Within r2SCAN, TiTa2Nb6 [C2/m] is found to have a density of states at the Fermi level of 1.37 per eV per atom.